Calculated properties

Fe-Pd-Ni compound Fe3PdNi2 (space group C2/m, No. 12); EAM (force field) (remark: without LO-TO splitting); highest zone-center phonon frequency: 274 cm-1
manganese aluminum phosphide (Mn2AlP2) (space group Cmmm, No. 65); r2SCAN; net magnetic moment: 1.11 μB/atom
As2AuCoS2 (space group P21, No. 4), -1.5% biaxial strain in the (010) plane; PET-OMat-S (machine-learned potential); volume: 16.9 Å³/atom
praseodymium iron boride (Pr2FeB2) (space group Pnma, No. 62); PBE; lattice constant a: 6.493 Å; lattice constant b: 5.424 Å; lattice constant c: 10.76 Å
tungsten zirconium telluride (WZrTe4) (space group P-6m2, No. 187); rev-vdW-DF2; calculated band gap: 0.00 eV
Cd2HgSTe2 (space group Imm2, No. 44), +0.8% uniaxial strain along [001]; r²SCAN+D3(BJ); calculated band gap: 0.49 eV
hafnium zirconium nitride (HfZr2N3) (space group I4/mmm, No. 139); optB86b-vdW; formation energy: -1.99 eV/atom
Cl3Ge2Mg2N3 (space group R3, No. 146), +3.6% biaxial strain in the (10-10) plane, other dimensions held; SevenNet-0 (machine-learned potential); energy relative to the unstrained cell: 15.30 meV/atom; mean in-plane stress, positive in tension: 2.309 GPa